Computed values

Ag at the Σ11 (113)[1-10] symmetric tilt grain boundary in fcc Cu, substituting for Cu, 3.14 solute atoms per nm² by PBEsol + Landauer transport (remark: the same calculation in r2SCAN missed its lab check on pure metals' clean boundaries; may not be converged) → solute-induced increase in specific grain boundary resistance 0.012 fΩ m², specific resistance 0.0771 fΩ m², average reflection probability R 8.06 %, area-normalized Landauer conductance 1.045 ×10¹⁵ S/m²
titanium disilicide in Fddd, C54 structure, axes b < a < c, in biaxial tension in (100), equal strains in the plane, free along its normal by r2SCAN meta-GGA → smallest elastic wave modulus when biaxially strained by 8% 33.6 GPa
single gas-phase pair of neutral Mn and Cd atoms, lowest electronic state found, spin-unrestricted by scalar-relativistic Hartree-Fock (remark: unlike r2SCAN's) → twice the total spin projection (2S_z) at 1.2 Å 5, twice the total spin projection (2S_z) at 1.3 Å 7, twice the total spin projection (2S_z) at 1.4 Å 7, twice the total spin projection (2S_z) at 1.5 Å 7, twice the total spin projection (2S_z) at 1.6 Å 7, twice the total spin projection (2S_z) at 1.8 Å 7
dimerized Si(100)-(2×1) with one terminal Si-Cl bond per dimer atom, etch step (*Si)2(*SiCl)SiCl + HF(g) → (*Si)2SiClF + *SiHCl (HF breaking the Si-Si dimer bond), 1.18 nm² cell by transition-state theory on RPBE//r2SCAN+rVV10 (remark: r2SCAN+rVV10 missed its lab check on barriers) → log10 of the forward rate per vacant site (s⁻¹) from the gas at a reactant partial pressure of 1 Torr and 25 °C -30.9, log10 of the forward rate per vacant site (s⁻¹) from the gas at a reactant partial pressure of 1 Torr and 250 °C -16.2, log10 of the forward rate per vacant site (s⁻¹) from the gas at a reactant partial pressure of 1 Torr and 600 °C -8.4